polar orthorhombic (Pca21) HfO2 with Sc on 6.25% of the cation sites and compensating vacancies on 1.56% of the O sites ((111) film at +2% biaxial strain, one quasi-random Hf30Sc2O63 cell, uniform polarization reversal with the polar and spacer layers swapping roles) was studied in r2SCAN (remark: the same calculation in r2SCAN+rVV10 missed its lab check; another path to the same state is lower; real films switch at far lower fields), where its homogeneous-switching coercive field from the path's steepest slope, forward equals 11.8 MV/cm and its Ec,int from the path's maximum slope, backward direction equals 12.1 MV/cm.
Within PBEsol, w-GaN:In with In at 16.7% of cation sites ((0001) film at -1% biaxial strain, one quasi-random Ga40In8N48 cell, uniform polarization reversal through the layered hexagonal structure) (remark: the same calculation in r2SCAN+rVV10 missed its lab check; real films switch at far lower fields) is found to have a homogeneous-switching coercive field from the path's steepest slope, forward of 45.6 MV/cm and an Ec,int from the path's maximum slope, backward direction of 45.7 MV/cm.
wurtzite AlN with Zn on 8.33% of the cation sites and Ti on 8.33% of the cation sites ((0001) film at +3% biaxial strain, one quasi-random Al40Zn4Ti4N48 cell, uniform polarization reversal through the layered hexagonal structure) was studied in LDA (remark: the same calculation in r2SCAN+rVV10 missed its lab check; real films switch at far lower fields), where its homogeneous-switching coercive field from the path's steepest slope, forward equals 15.2 MV/cm and its Ec,int from the path's maximum slope, backward direction equals 14.7 MV/cm.
wurtzite GaN with Mg on 16.7% of the cation sites and Hf on 16.7% of the cation sites ((0001) film at +2% biaxial strain, one quasi-random Ga32Mg8Hf8N48 cell, uniform polarization reversal through the layered hexagonal structure) was studied in PBEsol (remark: the same calculation in r2SCAN+rVV10 missed its lab check; real films switch at far lower fields), where its homogeneous-switching coercive field from the path's steepest slope, forward equals 19.5 MV/cm and its Ec,int from the path's maximum slope, backward direction equals 19.6 MV/cm.
wurtzite GaN with Ca on 8.33% of the cation sites and Si on 8.33% of the cation sites ((0001) film at +2% biaxial strain, one quasi-random Ga40Ca4Si4N48 cell, uniform polarization reversal through the layered hexagonal structure) was studied in r2SCAN (remark: the same calculation in r2SCAN+rVV10 missed its lab check; real films switch at far lower fields), where its homogeneous-switching coercive field from the path's steepest slope, forward equals 36.2 MV/cm and its Ec,int from the path's maximum slope, backward direction equals 34.9 MV/cm.
polar orthorhombic (Pca21) HfO2 with Y on 9.38% of the cation sites and V on 9.38% of the cation sites (stress-free, one quasi-random Hf26Y3V3O64 cell, uniform polarization reversal with oxygen crossing the cation planes, through Pbcm) was studied in LDA (remark: the same calculation in r2SCAN+rVV10 missed its lab check; real films switch at far lower fields), where its homogeneous-switching coercive field from the path's steepest slope, forward equals 13.4 MV/cm and its Ec,int from the path's maximum slope, backward direction equals 11.2 MV/cm.
La-doped polar orthorhombic HfO2 (Pca2₁) with La on 6.25% of cation sites, compensating vacancies on 1.56% of O sites, and the dopants filling adjacent cation planes normal to b in turn (stress-free, Hf30La2O63 cell, uniform polarization reversal with oxygen crossing the cation planes, through Pbcm) was studied in LDA (remark: the same calculation in r2SCAN+rVV10 missed its lab check; real films switch at far lower fields), where its homogeneous-switching coercive field from the path's steepest slope, forward equals 20.3 MV/cm and its Ec,int from the path's maximum slope, backward direction equals 18.8 MV/cm.
Pca2₁ ZrO2:C (1.56% anion-site substitution, 1.56% of O sites vacant for charge compensation) (stress-free, Zr32CO62 cell, uniform polarization reversal through the tetragonal structure) was studied in LDA (remark: the same calculation in r2SCAN+rVV10 missed its lab check; real films switch at far lower fields), where its homogeneous-switching coercive field from the path's steepest slope, forward equals 7.3 MV/cm and its Ec,int from the path's maximum slope, backward direction equals 7.3 MV/cm.
polar orthorhombic (Pca21) HfO2 with N on 1.56% of the anion sites and H on 1.56% of the anion sites (stress-free, Hf32O62NH cell, uniform polarization reversal through the tetragonal structure) was studied in r2SCAN+rVV10 (remark: this method missed its lab check; real films switch at far lower fields), where its homogeneous-switching coercive field from the path's steepest slope, forward equals 18.8 MV/cm and its Ec,int from the path's maximum slope, backward direction equals 18.1 MV/cm.
polar orthorhombic (Pca21) HfO2 with Gd on 6.25% of the cation sites and compensating vacancies on 1.56% of the O sites ((001) film at -2% biaxial strain, one quasi-random Hf30Gd2O63 cell, uniform polarization reversal through the tetragonal structure) was studied in PBEsol (remark: the same calculation in r2SCAN+rVV10 missed its lab check; real films switch at far lower fields), where its homogeneous-switching coercive field from the path's steepest slope, forward equals 15.4 MV/cm and its Ec,int from the path's maximum slope, backward direction equals 9.3 MV/cm.
Within PBEsol, polar orthorhombic (Pca21) HfO2 with Mg on 6.25% of the cation sites and compensating vacancies on 3.12% of the O sites ((111) film at +2% biaxial strain, one quasi-random Hf30Mg2O62 cell, uniform polarization reversal through the tetragonal structure) (remark: the same calculation in r2SCAN+rVV10 missed its lab check; the tetragonal structure is distorted; real films switch at far lower fields) is found to have a homogeneous-switching coercive field from the path's steepest slope, forward of 12.2 MV/cm and an Ec,int from the path's maximum slope, backward direction of 15.2 MV/cm.
Within r2SCAN+rVV10, wurtzite-phase AlN in which arsenic occupies 4.17% of the anion positions (stress-free, Al48N46As2 cell, uniform polarization reversal through the layered hexagonal structure) (remark: this method missed its lab check; real films switch at far lower fields) is found to have a homogeneous-switching coercive field from the path's steepest slope, forward of 44.9 MV/cm and an Ec,int from the path's maximum slope, backward direction of 44.9 MV/cm.